Simulation summary

With r2SCAN+rVV10, we obtain for polar Pca2₁ HfO<sub>2</sub> with cation-site fractions of 3.12% Mg and 6.25% Nb (stress-free, one quasi-random Hf29Nb2MgO64 cell, single domain, axis 1 the long one and 3 along the polarization as counted from fluorite) (remark: not checked against measurements) an e33 piezoelectric coefficient of -1.42 C/m², an e31 piezoelectric coefficient of -1.78 C/m², an e32 piezoelectric coefficient of -1.52 C/m², an e15 piezoelectric coefficient of -0.27 C/m² and an e24 piezoelectric coefficient of 0.66 C/m².
With GGA-PBEsol, we obtain for polar Pca2₁ Hf<sub>0.5</sub>Zr<sub>0.5</sub>O<sub>2</sub> with cation-site fractions of 6.25% Sr and 12.5% Nb (stress-free, one quasi-random Hf13Zr13Nb4Sr2O64 cell, single domain, axis 1 the long one and 3 along the polarization as counted from fluorite) (remark: not checked against measurements) an e33 piezoelectric coefficient of -1.18 C/m², an e31 piezoelectric coefficient of -2.02 C/m², an e32 piezoelectric coefficient of -2.01 C/m², an e15 piezoelectric coefficient of -0.14 C/m² and an e24 piezoelectric coefficient of 1.04 C/m².
Calculations on polar orthorhombic (Pca21) Hf0.5Zr0.5O2 with Al on 6.25% of the cation sites and P on 6.25% of the cation sites (stress-free, one quasi-random Hf14Zr14Al2P2O64 cell, single domain, axis 1 the long one and 3 along the polarization as counted from fluorite) with r²SCAN (remark: not checked against measurements; functionals disagree widely) yield an e33 piezoelectric coefficient of -1.35 C/m².
Calculations on the polar orthorhombic Pca21 phase of ZrO<sub>2</sub> with selenium on 3.12% of the anion sites (stress-free, Zr32O62Se2 cell, single domain, axis 1 the long one and 3 along the polarization as counted from fluorite) with HSE (remark: not checked against measurements) yield an e33 piezoelectric coefficient of -1.50 C/m², an e31 piezoelectric coefficient of -1.84 C/m², an e32 piezoelectric coefficient of -2.27 C/m², an e15 piezoelectric coefficient of -0.32 C/m² and an e24 piezoelectric coefficient of 0.59 C/m².
With r²SCAN, we obtain for lutetium-doped wurtzite GaN (33.3% of cation sites) ((0001) film at +2% biaxial strain, one quasi-random Ga32Lu16N48 cell, single domain) (remark: not checked against measurements) an e33 piezoelectric coefficient of 2.23 C/m², an e31 piezoelectric coefficient of -0.48 C/m², an e15 piezoelectric coefficient of -0.15 C/m² and an e31,f piezoelectric coefficient of a substrate-clamped film of -1.73 C/m².
Calculations on calcium-doped wurtzite ZnS (25% of cation sites) (stress-free, one quasi-random Zn36Ca12S48 cell, single domain) with HSE (remark: not checked against measurements) yield an e33 piezoelectric coefficient of 0.87 C/m², an e31 piezoelectric coefficient of -0.21 C/m², an e15 piezoelectric coefficient of -0.17 C/m² and an e31,f piezoelectric coefficient of a substrate-clamped film of -0.72 C/m².
Calculations on wurtzite ZnO with Y on 12.5% of the cation sites and compensating vacancies on 6.25% of the cation sites (stress-free, one quasi-random Zn39Y6O48 cell, single domain) with r2SCAN+rVV10 (remark: not checked against measurements) yield an e33 piezoelectric coefficient of 1.53 C/m², an e31 piezoelectric coefficient of -0.36 C/m², an e15 piezoelectric coefficient of -0.44 C/m² and an e31,f piezoelectric coefficient of a substrate-clamped film of -1.10 C/m².
Calculations on holmium-doped HfO<sub>2</sub> in the polar Pca2_1 phase, Ho on 18.8% of cation sites with compensating V_O on 4.69% of O sites (stress-free, one quasi-random Hf26Ho6O61 cell, single domain, axis 1 the long one and 3 along the polarization as counted from fluorite) with r2SCAN+rVV10 (remark: not checked against measurements; the polar phase is strongly distorted) yield an e33 piezoelectric coefficient of -0.17 C/m², an e31 piezoelectric coefficient of 0.64 C/m², an e32 piezoelectric coefficient of -0.06 C/m², an e15 piezoelectric coefficient of 0.31 C/m² and an e24 piezoelectric coefficient of 0.66 C/m².
With r2SCAN+rVV10, we obtain for polar orthorhombic (Pca21) HfO2 with Nd on 6.25% of the cation sites and compensating vacancies on 1.56% of the O sites ((001) film at 0% biaxial strain, one quasi-random Hf30Nd2O63 cell, single domain, axis 1 the long one and 3 along the polarization as counted from fluorite) (remark: not checked against measurements) an e33 piezoelectric coefficient of -1.49 C/m², an e31 piezoelectric coefficient of -1.54 C/m², an e32 piezoelectric coefficient of -1.51 C/m², an e15 piezoelectric coefficient of -0.25 C/m² and an e24 piezoelectric coefficient of 0.59 C/m².
Calculations on polar orthorhombic (Pca21) ZrO2 with Sc on 6.25% of the cation sites and H on 3.12% of the anion sites (stress-free, one quasi-random Zr30Sc2O62H2 cell, single domain, axis 1 the long one and 3 along the polarization as counted from fluorite) with r²SCAN (remark: not checked against measurements) yield an e33 piezoelectric coefficient of -1.29 C/m², an e31 piezoelectric coefficient of -1.77 C/m², an e32 piezoelectric coefficient of -1.78 C/m², an e15 piezoelectric coefficient of -0.29 C/m² and an e24 piezoelectric coefficient of 0.64 C/m².
Calculations on Sr-Sn co-doped wurtzite GaN with 8.33% Sr and 8.33% Sn on the cation sites (stress-free, one quasi-random Ga40Sr4Sn4N48 cell, single domain) with DFT-LDA (remark: not checked against measurements) yield an e33 piezoelectric coefficient of 0.83 C/m², an e31 piezoelectric coefficient of -0.45 C/m², an e15 piezoelectric coefficient of -0.38 C/m² and an e31,f piezoelectric coefficient of a substrate-clamped film of -0.71 C/m².
Calculations on Hf<sub>0.5</sub>Zr<sub>0.5</sub>O<sub>2</sub> (polar orthorhombic, No. 29) doped with Sc on 3.12% of cation sites and F on 1.56% of anion sites (stress-free, one quasi-random Zr16Hf15ScO63F cell, single domain, axis 1 the long one and 3 along the polarization as counted from fluorite) with r²SCAN (remark: not checked against measurements) yield an e33 piezoelectric coefficient of -1.31 C/m², an e31 piezoelectric coefficient of -1.84 C/m², an e32 piezoelectric coefficient of -1.63 C/m², an e15 piezoelectric coefficient of -0.31 C/m² and an e24 piezoelectric coefficient of 0.65 C/m².